Formula  System  Functional  Remark  Initial-state O 1s binding-energy shift (relative to its element's mean in the defect-free film) [eV]  Initial-state O 1s binding-energy shift (relative to the same atom without the defect) [eV]
amorphous InGaZnO$_{4}$  O atom (bonded to 3 In and 1 Zn; 2.58 Å from the defect) at an O vacancy holding one H (charge +1; as H on metal; the missing O was bonded to 2 In and 2 Zn; nearest metals In at 2.0 Å, Zn at 2.2 Å, Zn at 2.2 Å, In at 2.6 Å and Zn at 3.2 Å)  r2SCAN meta-GGA  not checked against measurements; a learned potential made the glass; without the cell's charged background, about 0.2 eV higher per unit of positive charge; with the core hole its sign may differ  0.39  0.12
amorphous In-Ga-Zn oxide (In:Ga:Zn = 5:1:3)  O atom (bonded to 3 In and 1 Zn; 3.06 Å from the defect) at interstitial H (charge +1; as a hydroxyl; nearest metals Zn at 2.4 Å, In at 2.7 Å, Ga at 2.8 Å, In at 2.8 Å and Zn at 3.0 Å)  r2SCAN meta-GGA  not checked against measurements; a learned potential made the glass; without the cell's charged background, about 0.2 eV higher per unit of positive charge; with the core hole its sign may differ  0.13  0.02